First-principles data

Mn2Si3O(PO4)6 in R-3; r2SCAN+U; G-modulus 64 GPa; Young modulus 151 GPa
W6Th2BaSi6C3 in P4/mmm, #123; r2SCAN meta-GGA; G-modulus 112 GPa; Young modulus 277 GPa
PbSeO4 in C2/c; r2SCAN+rVV10; G-modulus 18 GPa; Young modulus 51 GPa
Hf<sub>9</sub>Ta<sub>7</sub>N<sub>24</sub> in P-1; r2SCAN meta-GGA; G-modulus 123 GPa; Young modulus 317 GPa
Co<sub>19</sub>Ir<sub>5</sub> in P-6m2; r2SCAN meta-GGA; G-modulus 83 GPa; Young modulus 224 GPa
NaInSn<sub>3</sub>Se<sub>2</sub>S<sub>6</sub> in P-3m1; r2SCAN+rVV10; G-modulus 20 GPa; Young modulus 50 GPa
La<sub>3</sub>Sb<sub>2</sub>Se<sub>3</sub> in P4/nmm; r2SCAN meta-GGA; G-modulus 37 GPa; Young modulus 91 GPa
BaThS<sub>2</sub> in R-3m; r2SCAN meta-GGA; G-modulus 38 GPa; Young modulus 98 GPa
Sc<sub>10</sub>Zr<sub>5</sub>Ru<sub>10</sub>Ag<sub>9</sub>Si in I4; r2SCAN meta-GGA; G-modulus 61 GPa; Young modulus 160 GPa
Ti<sub>2</sub>ON in I4<sub>1</sub>/amd; r2SCAN meta-GGA; G-modulus 97 GPa; Young modulus 256 GPa
Al2Si34C35O in Amm2; r2SCAN meta-GGA; G-modulus 193 GPa; Young modulus 449 GPa
Hf<sub>4</sub>Ru<sub>7</sub>As<sub>6</sub> in Im-3m; r2SCAN meta-GGA; G-modulus 91 GPa; Young modulus 240 GPa
NiAs-type MgSe in P63/mmc; r2SCAN+rVV10; G-modulus 39 GPa; Young modulus 98 GPa
Hf<sub>3</sub>Ti<sub>3</sub>Os<sub>8</sub>Sn<sub>2</sub> in Pm-3m; r2SCAN+rVV10; G-modulus 135 GPa; Young modulus 344 GPa
Li<sub>3</sub>InV<sub>2</sub>O<sub>8</sub> in R3; r2SCAN meta-GGA; G-modulus 26 GPa; Young modulus 69 GPa
CuAl<sub>3</sub>P<sub>2</sub>Se<sub>2</sub> in P-4m2; r2SCAN meta-GGA; G-modulus 39 GPa; Young modulus 102 GPa
Ba<sub>3</sub>NiRu<sub>2</sub>O<sub>9</sub> in P6<sub>3</sub>/mmc; r2SCAN meta-GGA; G-modulus 60 GPa; Young modulus 156 GPa
dicalcium aluminate in Pbam; r2SCAN meta-GGA; G-modulus 71 GPa; Young modulus 184 GPa
Sr<sub>2</sub>Al<sub>3</sub>O<sub>6</sub> in I-43m; r2SCAN meta-GGA; G-modulus 33 GPa; Young modulus 74 GPa
Li<sub>2</sub>Ni<sub>2</sub>Ga<sub>3</sub> in R3m; r2SCAN meta-GGA; G-modulus 39 GPa; Young modulus 103 GPa
KPd<sub>4</sub>Se<sub>2</sub>F<sub>4</sub> in P-42m; r2SCAN meta-GGA; G-modulus 11 GPa; Young modulus 30 GPa
HgMn<sub>4</sub>In<sub>2</sub>Te<sub>4</sub>O<sub>24</sub> in P-1; r2SCAN+U; G-modulus 38 GPa; Young modulus 101 GPa
GeTeSe in Pna2<sub>1</sub>; r2SCAN+rVV10; G-modulus 14 GPa; Young modulus 33 GPa
B-tantalum pentoxide in C2/c; r2SCAN meta-GGA; G-modulus 78 GPa; Young modulus 197 GPa [observed: Ta2O5 (amorphous): Young's modulus 140 GPa (500 nm thick deposited film, nanoindentation); Ta2O5 (phase not stated): shear modulus 58 GPa (effective C44 of textured sputtered film, surface acoustic waves)]